Calculated properties

crystal  symmetry  theory  net magnetization [μ_B/atom]
CaNi2O4  Cmcm, no. 63  r2SCAN+U  0.29